Calculated properties

Calculations on the (001) surface of MnP-type FeAs [Pnma] (ending in As over Fe) with r2SCAN meta-GGA yield a vacuum work function of 5.09 eV.

With r2SCAN meta-GGA, we obtain for the (110) face of Tb3Tl5 [Cmcm] (terminated by Tl over Tb) a vacuum work function of 3.83 eV.

With r2SCAN meta-GGA, we obtain for the (11-21) face of LaRu3B2 [P6/mmm] (terminated by Ru over LaRu2B2) a vacuum work function of 3.64 eV.

Calculations on the (10-11) face of Ca3TaO6 [R-3] (terminated by O over Ca, O and Ta) with r2SCAN meta-GGA yield a vacuum work function of 5.38 eV.

With r2SCAN meta-GGA, we obtain for the (001) face of Y4RhPd3 [Pmm2] (terminated by Y over Pd) a vacuum work function of 3.05 eV.

Calculations on the (101) surface of Ti2VIn [P4/mmm] (ending in half a plane of V over Ti) with r2SCAN meta-GGA yield a vacuum work function of 3.67 eV.

With r2SCAN meta-GGA, we obtain for the (101) face of BaCu6As2 [P4/mmm] (terminated by Cu over Cu and Cu) a vacuum work function of 4.30 eV.

With r2SCAN meta-GGA, we obtain for the (110) face of LaAl [Cmcm] (terminated by half a layer of La over Al) a vacuum work function of 2.84 eV.

With r2SCAN meta-GGA, we obtain for the (110) face of TiNb4In [Cmmm] (terminated by In over Nb) a vacuum work function of 4.36 eV.

Calculations on the (0001) face of Ti3Ru4Zn [R-3m] (terminated by half a layer of Zn over Ru) with r2SCAN meta-GGA yield a vacuum work function of 4.41 eV.

Calculations on the (001) face of PrCuSb2 [P4/nmm] (terminated by Pr over Sb) with r2SCAN meta-GGA yield a vacuum work function of 2.21 eV.

With r2SCAN meta-GGA, we obtain for the (103) surface of CaLaSn [I4/mmm] (ending in Ca over La) a vacuum work function of 2.43 eV.

Calculations on the (10-11) surface of ZrTiInN [P-3m1] (ending in In over Ti and N) with r2SCAN meta-GGA yield a vacuum work function of 3.96 eV.

Calculations on the (10-11) surface of ScZrAu2Ga2 [P-6m2] (ending in half a plane of Au over Zr) with r2SCAN meta-GGA yield a vacuum work function of 3.99 eV.

With r2SCAN meta-GGA, we obtain for the (001) face of Sc3Mg2 [P4/mmm] (terminated by Mg over Sc, Mg, Sc, Mg, Sc and Mg) a vacuum work function of 3.47 eV.

With r2SCAN meta-GGA, we obtain for the (10-11) surface of DyOs2 [P63/mmc] (ending in half a plane of Os over DyOs) a vacuum work function of 3.32 eV.